crystal & symmetry & system & method & remark & result \\
\hline
alpha-quartz silica & - & C$_{O}$–K$_{i}$, M$_{tot}$ = 2 μ_B at q = +1, M$_{tot}$ = 1 μ_B at q = 0, metastable state at q = +1 & DD-r2SCAN & such values missed their lab check & vertical photoluminescence energy for electron capture at charge +1 5.06 eV; vertical defect-to-conduction-band transition energy, initial charge 0 9.09 eV; vertical transition energy for radiative hole capture, initial charge state 0 1.49 eV; vertical valence-band-to-defect transition energy, initial charge +1 5.52 eV \\
wurtzite gallium nitride & P6$_{3}$mc, #186 & Mn$_{Ga}$–Be$_{i}$, charge +1, spin 5/2, about Cs symmetry, nucleus: Be with 3 N at 1.66 to 1.72 Å, 4 Ga at 2.27 to 2.61 Å and 1 Mn at 2.28 Å, part of the defect, 2.28 Å from the atom with the most spin & HSE06 hybrid DFT & - & N$_{p}$↑ − N$_{p}$↓ in the atom's PAW sphere 0.003 electrons \\
C$_{2}$H$_{2}$* on Rh(100) & - & - & rev-vdW-DF2 & - & change in zero-point vibrational energy (ZPVE) upon adsorption 0.06 eV; q$_{ads}$ (Bader) -0.33 e; ΔΦ (after minus before adsorption) at one adsorbate per 1.16 nm² -0.26 eV; highest harmonic vibrational frequency of the adsorbate 2969 1/cm \\
PtAl2 & Fm-3m & Si on Al's site, rich limits set by the pure elements or spontaneous vacancies, ignoring other compounds & r2SCAN meta-GGA & not checked against measurements & heat of solution of bulk silicon at the Pt-rich limit -0.96 eV; heat of solution of bulk silicon at the Al-rich limit 0.49 eV \\
bare NiSi(010), in the setting Pnma, whose b is the shortest axis & - & N atom (bonded to 2 C and Ta) of intact adsorbed Ta(NtBu)(NEt2)3, coverage 0.44 per nm² & RPBE ΔSCF on r2SCAN+rVV10 geometries & its lab check passed, but had no case like this; the thin slab distorts; the surface is metastable, as it has a lower form & N 1s core-level binding energy (CLBE, Fermi-level reference, aligned to one measured peak) 398.60 eV \\
bare Ta(110) & - & ordered monolayer of the phosphonic acid C6H7O3P (R-PO(OH)2 → RPO3* + H2, R = phenyl), 5.21 molecules per nm², 2 per cell & rev-vdW-DF2 & this kind of calculation missed its lab check; such changes were mostly too negative & ΔΦ -2.94 eV \\
Ga7AlAs8 & F-43m & Nb on Ga's site, an ordered alloy, on the 4a site with 4 As neighbours at a mean 2.46 Å & r2SCAN with HSE06 band edges & spin-orbit coupling matters here, and is left out; less sure for a partly filled d or f shell; a charge may not be stable & E(2+/1+) - E$_{VBM}$ 0.01 eV; E$_{CBM}$ - E(2+/1+) 1.47 eV \\
zincite (zinc oxide) & - & B$_{i}$ center, +3 charge state, 1 × 10²⁰ defects per cm³, excluding phonon scattering by free carriers & HSE06 (partly with r2SCAN force constants) + T-matrix and Boltzmann transport & the same calculation in r2SCAN missed its lab check on dopants that give free carriers; the defect's scattering is probably a little low; rough, as an atom is too loosely held to be harmonic & average phonon-defect relaxation rate 1/τ at 1.5 THz, force-constant change only 84 ns⁻¹; average phonon-defect relaxation rate 1/τ at 2 THz, force-constant change only 110 ns⁻¹; average phonon-defect relaxation rate 1/τ at 3 THz, force-constant change only 140 ns⁻¹; average phonon-defect relaxation rate 1/τ at 4 THz, force-constant change only 150 ns⁻¹ \\
inward fluorine diffusion at MoSi$_{2}$(112) (tetragonal phase, Si-terminated) & - & 4.8 F/nm² adlayer (4/cell), weakest-bound atom, subsurface ≤ 2.15 Å deep → 2.15–4.3 Å deep, most stable site of each range, rest on the surface & rev-vdW-DF2 & not checked against measurements; a host atom moved far off its site; not the effective barrier, as the route passes a lower minimum that would trap the atom & energy of the saddle point relative to the starting site, without zero-point energy 3.02 eV \\
α-quartz GeO2 & P3121 & Y on Ge's site next to a vacancy of O, charge 0, spin 1/2, about C1 symmetry, nucleus: Ge with 3 O at 1.77 to 1.82 Å, with the most spin & DD-PBE0 on HSE06 geometries & this charge is never the stable one & C$_{Q}$(⁷³Ge) 27.7 MHz; ∫(ρ↑ − ρ↓) dV over the atom's Voronoi cell 0.541 electrons \\
rutile TiO2 & P42/mnm & Ru on Ti's site, charge +2, spin 1, about C2 symmetry, nucleus: O with 1 Ru at 1.80 Å and 2 Ti at 2.13 Å, 1.8 Å from the atom with the most spin & HSE06 hybrid DFT & - & ¹⁷O A$_{iso}$ -4.88 MHz; anisotropic ¹⁷O hyperfine coupling constant b (A∥ = a + 2b) -11.0 MHz; ¹⁷O C$_{Q}$ -3.82 MHz; quadrupole asymmetry parameter 0.82; ∫(ρ↑ − ρ↓) dV over the atom's Voronoi cell 0.136 electrons; s contribution to the site's PAW-sphere spin magnetisation 0.002 electrons \\
Hf at the coincidence-site-lattice interface Ru(0001)/β-Si$_{3}$N$_{4}$(0001) & - & area per solute 1.58 nm², supercell with 25:3 surface cells, rotation angle 30°, in-plane strains in Si$_{3}$N$_{4}$ of 2.6% and 2.6% & DFT (PBEsol) & not checked against measurements; an idealized interface, with no sites tried inside the Si3N4 & ΔE$_{seg}$ for the most stable segregation site, bulk Ru substitutional reference (negative = attractive) -1.90 eV \\
SiI3N(CH3)2 adsorbed on Si/Ti-terminated C54-TiSi2(131) (axes a < b < c) & - & - & optB88-vdW//rev-vdW-DF2 & the same calculation in rev-vdW-DF2 missed its lab check; an adsorbed state has a lower form, perhaps behind a barrier; some starts fell apart, so it may be short-lived & surface binding energy of the adsorbate, E$_{b}$ (negative if bound) -1.96 eV; formation energy relative to CH$_{4}$(g), NH$_{3}$(g), SiH$_{4}$(g), HI(g) and H$_{2}$(g) -2.72 eV \\
perovskite SrZrO$_{3}$ with 2 substitutional Ga_Zr and 1 V_O in 8 formula units & - & lowest-energy configuration found, zero stress, Amm2, pseudocubic axes a ≤ b ≤ c & PBEsol on r2SCAN+rVV10 geometries & not checked against measurements & ⟨Z*$_{aa}$⟩ of Ga 3.87 e; mean Ga BEC along b 3.87 e; mean Ga Born charge Z* parallel to the c axis 2.25 e; ⟨Z*$_{aa}$⟩ of O -2.70 e; mean O BEC along b -2.70 e; mean O Born charge Z* parallel to the c axis -2.61 e \\
m-hafnium oxide & - & Mg$_{Hf}$–Y$_{Hf}$, charge 0, spin 1/2, about C1 symmetry, nucleus: O with 1 O at 1.32 Å, 1 Hf at 2.29 Å and 1 Mg at 2.30 Å, with the most spin & DD-PBE0 on HSE06 geometries & - & ¹⁷O A$_{iso}$ -38.3 MHz; anisotropic ¹⁷O hyperfine coupling constant b (A∥ = a + 2b) -79.4 MHz; ∫(ρ↑ − ρ↓) dV over the atom's Voronoi cell 0.442 electrons \\
Ge at the coincidence boundary between Mo (110) and Ru (0001) & - & area per solute 1.05 nm², surface cell ratio 15:16, relative rotation 24.7°, residual Ru strain 3% / 0.9% & r2SCAN meta-GGA & this method missed its lab check; an idealized interface, with no sites tried inside the Ru & Rice-Wang change in work of separation per solute atom, solute on the Ru fracture surface (negative if embrittling) -0.66 eV; solute-induced change in work of separation, with the solute on the Ru side after fracture -0.10 J/m^2 \\